Within DFT (LDA), the (10-10) face of hexagonal perovskite Ta4Ba5O15 is found to have a surface energy γ of 1.2 J/m^2.

Within r²SCAN+rVV10, the (0001) face of IrNaSe2 (R-3m, rhombohedral) is found to have a surface energy γ of 0.7 J/m^2.

Within DFT-r2SCAN, the (121) surface of HfTaRe (Imma) is found to have a surface energy γ of 3.0 J/m^2.

The (10-14) surface of Mg2PtCu3 (R-3m) was studied in DFT-r2SCAN, where its surface energy γ equals 1.6 J/m^2.